PaSc₂Co₂ (Immm) was studied in r2SCAN, where its number of 3d electrons per cobalt atom in filled states equals 7.9 and its DOS-weighted average of E − EF over occupied Co 3d states equals -2.20 eV. Sr₆Bi₃As (P2₁/c) was studied in r²SCAN+rVV10, where its number of 4p electrons per arsenic atom in filled states equals 5.0 and its centre of gravity of the occupied As 4p states with respect to the top of the valence band equals -1.29 eV. Ta₂InB (P6₃/mmc) was studied in r2SCAN, where its number of 2p electrons per boron atom in filled states equals 2.6 and its DOS-weighted average of E − EF over occupied B 2p states equals -3.41 eV. Within r2SCAN, Ag₃PtCl₂F₆ (C2/m) is found to have a number of 2p electrons per fluorine atom in filled states of 5.6 and a DOS-weighted average of E − EF over occupied F 2p states of -4.29 eV. NbP4O12 (C2/c) was studied in r2SCAN, where its number of 4d electrons per niobium atom in filled states equals 2.7, its centre of gravity of the occupied Nb 4d states with respect to the top of the valence band equals -5.26 eV, its number of 3p electrons per phosphorus atom in filled states equals 0.9, its centre of gravity of the occupied P 3p states with respect to the top of the valence band equals -8.01 eV, its number of 2p electrons per oxygen atom in filled states equals 4.7 and its centre of gravity of the occupied O 2p states with respect to the top of the valence band equals -5.87 eV. Cs₃Tl₃HgBr₈ (R3̄m) was studied in r²SCAN+rVV10, where its number of 5p electrons per cesium atom in filled states equals 6.0, its centre of gravity of the occupied Cs 5p states with respect to the top of the valence band equals -7.12 eV, its number of 6s electrons per thallium atom in filled states equals 2.0, its centre of gravity of the occupied Tl 6s states with respect to the top of the valence band equals -3.37 eV, its number of 6p electrons per thallium atom in filled states equals 0.8 and its number of 5d electrons per mercury atom in filled states equals 10. NaHgCl3 (Pnma) was studied in r²SCAN+rVV10, where its number of 5d electrons per mercury atom in filled states equals 9.9, its centre of gravity of the occupied Hg 5d states with respect to the top of the valence band equals -5.21 eV, its number of 3p electrons per chlorine atom in filled states equals 5.6 and its centre of gravity of the occupied Cl 3p states with respect to the top of the valence band equals -1.41 eV. Ag₂CuGeS₄ (I4̄) was studied in r2SCAN, where its number of 4d electrons per silver atom in filled states equals 9.8, its DOS-weighted average of E − EF over occupied Ag 4d states equals -3.39 eV, its number of 3d electrons per copper atom in filled states equals 9.6, its DOS-weighted average of E − EF over occupied Cu 3d states equals -2.07 eV, its number of 4s electrons per germanium atom in filled states equals 1.2 and its DOS-weighted average of E − EF over occupied Ge 4s states equals -10.42 eV. Within r²SCAN+U+rVV10, RbLiCoI₄ (P2₁/m) is found to have a number of 4p electrons per rubidium atom in filled states of 6.0, a centre of gravity of the occupied Rb 4p states with respect to the top of the valence band of -10.51 eV, a number of 3d electrons per cobalt atom in filled states of 7.4, a centre of gravity of the occupied Co 3d states with respect to the top of the valence band of -3.95 eV, a number of 5p electrons per iodine atom in filled states of 5.6 and a centre of gravity of the occupied I 5p states with respect to the top of the valence band of -1.66 eV. Within r²SCAN+rVV10, C7H5N3O (P21/c) is found to have a number of 2p electrons per carbon atom in filled states of 2.7, a centre of gravity of the occupied C 2p states with respect to the top of the valence band of -4.75 eV, a number of 1s electrons per hydrogen atom in filled states of 0.6, a centre of gravity of the occupied H 1s states with respect to the top of the valence band of -5.74 eV, a number of 2p electrons per oxygen atom in filled states of 4.4 and a centre of gravity of the occupied O 2p states with respect to the top of the valence band of -4.05 eV. Within r²SCAN+rVV10, YAuSnTe₃ (P2₁/m) is found to have a number of 4d electrons per yttrium atom in filled states of 2.0, a number of 5d electrons per gold atom in filled states of 9.7, a centre of gravity of the occupied Au 5d states with respect to the top of the valence band of -4.26 eV, a number of 5s electrons per tin atom in filled states of 1.9, a centre of gravity of the occupied Sn 5s states with respect to the top of the valence band of -6.16 eV and a number of 5p electrons per tin atom in filled states of 1.8. Ba₃Cr(BO₃)₃ (R3̄) was studied in r²SCAN+U, where its number of 5p electrons per barium atom in filled states equals 5.9, its centre of gravity of the occupied Ba 5p states with respect to the top of the valence band equals -11.06 eV, its number of 3d electrons per chromium atom in filled states equals 4.1, its centre of gravity of the occupied Cr 3d states with respect to the top of the valence band equals -2.02 eV, its number of 2p electrons per boron atom in filled states equals 1.1 and its centre of gravity of the occupied B 2p states with respect to the top of the valence band equals -4.71 eV.